{"compound": "NaLi2CrO4", "space_group": "I-42m", "system": "at 7.5 GPa", "method": "r2SCAN", "(V − V0)/V0 [%]": -11.68}
{"compound": "calcium silicofluoride (CaSiF6)", "space_group": "#148", "method": "PET-MAD-S 1.6 (machine-learned potential)", "frequency of the lowest Γ-point optical mode (negative values denote imaginary frequencies) [1/cm]": 97.10}
{"compound": "Cd4ZnS4Se", "space_group": "#160", "method": "r2SCAN", "lattice parameter a [Å]": 4.126, "c [Å]": 50.67, "D_calc [g/cm3]": 4.817, "avg. NN distance rNN [Å]": 2.494}
{"compound": "Ta3Ru3AgAl", "space_group": "#25", "system": "cell parameters taken from Mo3Ru3AgAl", "method": "r2SCAN", "bulk modulus B [GPa]": 280}